Simulation summary

[r2SCAN+rVV10] CdZn3Ge4N8 (No. 1): elastic shear modulus = 94 GPa, Young's modulus = 241 GPa
[r2SCAN] LaNbSi (P4/nmm), no spin: theoretical density = 6.19 g cm⁻³, cohesion energy = 5.60 eV atom⁻¹, DOS at the Fermi level = 0.661 per eV per atom
[r2SCAN] GdTl (No. 123), (110)-oriented surface (remark: on (110), nearest to Gd): E_ads(dissociated H2O, adjacent fragments, r2SCAN) = -1.86 eV
[r2SCAN] Cu2HgSiSe2S2 (No. 5): theoretical density = 5.78 g cm⁻³, ΔE vs. competing phases = 21 meV/atom, cohesion energy = 3.40 eV atom⁻¹